First-principles data

Compound	Case	Theory	Remark	¹⁷O quadrupole coupling constant (C_Q) [MHz]
amorphous Ga2O3	O atom (bonded to 3 Ga; 3.29 Å from the defect) at interstitial H (charge +1; as a hydroxyl; nearest metals Ga at 2.4 Å, Ga at 2.4 Å, Ga at 2.6 Å, Ga at 2.7 Å and Ga at 3.4 Å)	HSE06 on r2SCAN geometries	such values missed their lab check; a learned potential made the glass	3.34